Calculated properties

amorphous SiO$_{2}$ surface with 4.1 OH groups per nm², band of the symmetric C-H stretch of CH2 bonded to C and N (mixed with the symmetric C-H stretch of CH3 bonded to N; 2 modes per cell) at the reacting site before the step O-H* + O-Hf(NEtMe)3* → (O)2Hf(NEtMe)2* + HNEtMe (earlier: Hf(NEtMe)4 binds at O-H and loses NEtMe as HNEtMe), 1.5 nm² surface cell | r²SCAN+rVV10 (remark: not checked against measurements; one small patch, and a learned potential made the glass) | I$_{IR}$ per cell (E ⊥ surface) 74 km/mol